| compound | space group | case | theory | remark | result |
|---|---|---|---|---|---|
| F on O's site in amorphous In-Ga oxide (In:Ga = 1:2) | - | at an O site originally bonded to Ga at 1.89 Å, Ga at 2.10 Å, In at 2.21 Å, In at 2.24 Å, Fermi level at the conduction band minimum, against ½F2 and ½O2 | HISS | a learned potential made the glass; not checked against measurements; one site in one model | formation energy (charge +1) -0.73 eV |
| gaseous CH2 | - | name: methylene | B2GP-PLYP-D3(BJ)//ωB97X-D3(BJ) | - | adiabatic ionization energy 10.25 eV; adiabatic electron affinity 0.56 eV |
| Zn at the fcc Rh Σ5 (310)[001] symmetric tilt GB | - | site of lowest segregation energy, one solute atom per 0.91 nm² | DFT (r2SCAN) | - | shortest Zn-Rh distance from the solute 2.45 Å; Bader charge of the Zn solute 0.47 e; Voronoi volume of the Zn solute 14.1 Å³ |
| a free-standing (010) film of 3 cation layers cut from monoclinic (P21/c) ZrO2 | - | bare | r²SCAN+rVV10 | not checked against measurements; it may have no barrier to the lower form; only metastable | spacing between cation layers 1 and 2 (counted from the surface, mean of both faces) 2.620 Å |
| sapphire (alumina) | - | Ca_Al center, total magnetization (μB): 2 for q = +1, 1 for q = 0 | DD-r²SCAN | such values missed their lab check | relaxation energy (charge +1, from the geometry of charge 0) 1.43 eV; Huang Rhys factor (charge +1, from the geometry of charge 0) 24; effective phonon energy (charge +1, along the +1/0 configuration coordinate) 51 meV; relaxation energy (charge 0, from the geometry of charge +1) 1.90 eV; Huang Rhys factor (charge 0, from the geometry of charge +1) 29; effective phonon energy (charge 0, along the +1/0 configuration coordinate) 59 meV |
| H-terminated Si(100)-(2×1), one H per dimer atom | - | etch step (*Si)2(*SiH)SiH + Cl2(g) → (*Si)(*SiH)SiHCl + *SiCl (Cl2 breaking the Si-Si back bond), 1.18 nm² surface cell | r²SCAN+rVV10 | other bonds change too | length of the new Si-Cl bond in the product (shorter of two) 2.07 Å; length of the new Si-Cl bond in the product (longer of two) 2.17 Å |
| reaction 3 IrCl(CO)3(g) + 13/2 SiH3N(CH3)2(g) → Ir3Si5(s) + 13/2 CH3NCH2(g) + 3/2 SiCl2(g) + 9 CO(g) + 13 H2(g) | - | - | ωB97M-V with measured sublimation enthalpies and rev-vdW-DF2's formation energy of the solid | this method missed its lab check | reaction enthalpy at 298 K 6.62 eV |
| CoSi(100) slab with one N atom substituted at the Si site 4.4 Å below its Co/Si-terminated surface | - | - | r²SCAN+rVV10 on rescaled rev-vdW-DF2 geometries | the same calculation in rev-vdW-DF2 missed its lab check on pure metals; the slab may have a lower magnetic state; the clean slab may be magnetic | substitution energy (N taken from gaseous NH3 minus 3/2 H2, Si returned to solid Si) 4.79 eV |
| orthorhombic titanium disilicide | Fddd, #70 | freestanding 1.24-nm-thick (111)-oriented thin film, a < b < c, 20 atomic layers thick, both surfaces Si-terminated, cut 0.28 Å above the next Si plane, T = 300 K, transport along [10-1] | RPBE on rescaled r²SCAN geometries | not checked against measurements; partly reconstructed from the ideal cut | ballistic conductance per width 6.12 G₀/nm; ballistic conductance per cross-sectional area 0.378 ×10¹⁵ S/m²; ratio to the bulk's ballistic conductance per area 0.657; ratio to the bulk's conductivity (at the same constant relaxation time) 0.337 |
| reduced-density amorphous InGaZnO4 (ρ = 4.75 g cm⁻³) | - | H atom (neighbours Ga at 1.65 Å (which has 3 O), In at 1.97 Å (4 O); nearest O at 2.59 and 2.74 Å) at an O vacancy holding one H (charge +1; as H on metal; the missing O was bonded to 2 In and 1 Ga; nearest metals Ga at 1.7 Å, In at 2.0 Å, In at 2.4 Å, Ga at 3.3 Å and Zn at 3.8 Å) | HSE06 on r²SCAN geometries | such values missed their lab check, which had only other elements; a learned potential made the glass | quadrupole coupling C_Q of ²H 0.084 MHz; field-gradient asymmetry η 0.03 |
| amorphous In-Zn oxide (In:Zn = 2:1) | - | Zn atom (bonded to 4 O at 1.96 to 2.10 Å), defect-free, quenched sample 2 | LAK on r²SCAN geometries | such values missed their lab check; a learned potential made the glass | quadrupole coupling C_Q of ⁶⁷Zn 29.3 MHz |
| non-crystalline Ga-Zn oxide of metal composition Ga:Zn = 1:1 | - | Ga atom (neighbours O at 1.82, 1.83 and 1.92 Å; nearest metal Ga at 3.11 Å; 1.88 Å from the defect) with the most spin in its sphere at an O vacancy (charge +1; the missing O was bonded to 2 Ga and 1 Zn; nearest metals Ga at 1.9 Å, Ga at 1.9 Å, Ga at 3.5 Å, Ga at 3.6 Å and Zn at 3.6 Å) | DFT (r2SCAN) | a learned potential made the glass; the structure isn't a minimum in HSE06; this form is never the stable one in HSE06 | net s spin on the atom (in its PAW sphere) 0.080 electrons; net p spin on the atom (in its PAW sphere) 0.097 electrons; net d spin on the atom (in its PAW sphere) 0.008 electrons |
| W (110), bare | - | reaction HfCp(NMe2)3 → Hf(C5H5)(NMe2)2* + NMe2* (HfCp(NMe2)3 = (cyclopentadienyl)tris(dimethylamido)hafnium) at a full inhibitor layer of pyridine (bound by pyridine → C5H4N* + ½ H2; 4.7 per nm²), cell footprint 1.48 nm², gas pressure set to 10 Pa | transition-state theory on r²SCAN+rVV10 | not checked against measurements; from a constrained structure, not a true saddle; with estimated vibrations | log10 of the prefactor of the reaction from the adsorbed state in s⁻¹ (250 °C) 8.2; log10 of the rate constant of the reaction from the adsorbed state in s⁻¹ (250 °C) -43.0 |
| non-crystalline Ga-Zn oxide of metal composition Ga:Zn = 1:5 | - | O atom (bonded to 1 Ga and 2 Zn; 3.86 Å from the defect) at interstitial H (charge +1; as a hydroxyl; nearest metals Zn at 2.4 Å, Zn at 2.4 Å, Zn at 2.6 Å, Zn at 2.8 Å and Zn at 2.8 Å) | HSE06 on r²SCAN geometries | such values missed their lab check; a learned potential made the glass; includes a lasting rearrangement of the glass | quadrupole coupling C_Q of ¹⁷O -2.69 MHz |
| gaseous AlH3(NEtMe2)⁺ | - | doublet, cation of: (ethyldimethylamine)trihydridoaluminium (DMEAA) | ωB97X-D3(BJ) | - | highest Hirshfeld spin population on one lone H on the central Al 0.33; Hirshfeld spin population on the ethyldimethylamine ligand 0.04 |
| one In atom on free-standing monolayer 1T-PtSe2 with one Pt vacancy | - | - | HSE06+rVV10 on r²SCAN+rVV10 geometries | the same calculation in r2SCAN+rVV10 missed its lab check; may not be converged | energy relative to the free atom (at the transition state for passing through) -2.04 eV; energy relative to an adatom on the pristine sheet (at the transition state for passing through) -0.33 eV |